{"formula": "supported Rh3 cluster on SiO2(101) in the α-cristobalite phase, terminated with 4.9 Si-H groups/nm²", "case": "lowest-energy structure found, surface reactions included", "xc": "r2SCAN+rVV10", "remark": "it reacts with the surface, and a lower structure may well be missing", "closest Rh···Rh contact within the cluster [Å]": 2.44, "shortest distance to a surface H atom [Å]": 1.52, "Bader charge transfer from the cluster to the support (positive when the cluster loses electrons) [e]": -1.19, "μ_spin(cluster), Hirshfeld [μ_B]": 1.1, "cluster adhesion energy referenced to the unrelaxed gas-phase cluster in its supported shape (positive means bound) [eV]": 6.76}